Simulation summary

vdW-DF-C09 predicts that Y6AsBi3Sb2 [C2] (uniaxially strained by +1.5% along [100]) has a DOS near E_F (about ±0.4 eV) of 0.174 states/eV per atom.
r²SCAN gives CaNi2Pd2Al6 [Amm2] a DOS near E_F (about ±0.4 eV) of 0.361 states/eV per atom.
MS0 predicts that TaPt3S3Se5 [P3m1] has a DOS near E_F (about ±0.4 eV) of 0.315 states/eV per atom.
HSE06 predicts that Zn3Sn3S4Se2 [C2/m] has a DOS near E_F (about ±0.4 eV) of 0.057 states/eV per atom.
PBEsol predicts that Ba3Mn2S6 [I4/mmm] (antiferromagnetic order between adjacent (110) planes) has a DOS near E_F (about ±0.4 eV) of 0.470 states/eV per atom, a maximum atom-resolved spin moment of 3.219 μ_B and an energy relative to the FM-initialized state of 126.2 meV per Mn atom.
LDA predicts that AgAu2Al3In [Amm2] has a DOS near E_F (about ±0.4 eV) of 0.382 states/eV per atom.
PBEsol predicts that CrMnSb2O8 [Cmmm] has a DOS near E_F (about ±0.4 eV) of 0.250 states/eV per atom, a spin polarization near the Fermi level of 49.77 % and a maximum atom-resolved spin moment of 3.340 μ_B.
GFN1-xTB (tight binding) predicts that ZrW2MoSe3S5 [Pm] (remark: doubtful: it relaxed to a cell whose proportions differ from the given one's by over 8%) has a DOS near E_F (about ±0.4 eV) of 0.287 states/eV per atom.
r²SCAN predicts that CoPt2Ni9 [P-3m1] ((0001)-plane biaxial strain: -0.5%) has a DOS near E_F (about ±0.4 eV) of 0.907 states/eV per atom, a spin polarization near the Fermi level of -66.41 %, a maximum atom-resolved spin moment of 2.002 μ_B, a strain energy per atom of 0.854 meV atom⁻¹ and an average in-plane stress (σ_xx + σ_yy)/2 (tensile > 0) of -2.321 GPa.
PBEsol predicts that SrAl6Zn4 [P-6m2] (remark: doubtful) has a DOS near E_F (about ±0.4 eV) of 0.369 states/eV per atom.
PBEsol predicts that NiSn2 [Fmmm] has a DOS near E_F (about ±0.4 eV) of 0.463 states/eV per atom.
HSE06 gives PuIn3 [P4/mmm] (+1.6% biaxial strain in the (001) plane) (remark: not the ground state) a DOS near E_F (about ±0.4 eV) of 0.412 states/eV per atom and a maximum atom-resolved spin moment of 4.970 μ_B.